DFT results

[DFT (r2SCAN)] Cr5Ge3 (I4/mcm): Cr 3d partial density of states at the Fermi level per eV per Cr atom = 0.71, Ge 4s partial density of states at the Fermi level per eV per Ge atom = 0.074, Ge 4p partial density of states at the Fermi level per eV per Ge atom = 0.32